First-principles data

| Formula | Space group | Theory | Remark | top zone-centre optical mode [cm-1] |
|---|---|---|---|---|
| TiCoBi | No. 216 | r²SCAN | without LO-TO splitting | 239 |